Calculated properties

Task: estimate the r²SCAN+D3 result for BiTaO4 (space group C2/c).
Answer: total width of the hyperbolic bands 525 cm-1 and wavenumber of the softest optical phonon 29 cm-1